* baddeleyite (zirconia), Cl–C defect pair (Cl_O–C_O), charge -2, spin 1/2, on the O site with 4 Zr at a mean 2.21 Å and the O site with 3 Zr at a mean 2.09 Å, about C1 symmetry, nucleus: Zr with 7 O at 2.06 to 2.28 Å, 3.11 Å from the atom with the most spin: hybrid DFT (HSE06) (remark: not checked against measurements; the sign means little, as η is near 1) ⁹¹Zr nuclear quadrupole coupling constant (NQCC) 7.17 MHz, η_EFG 0.98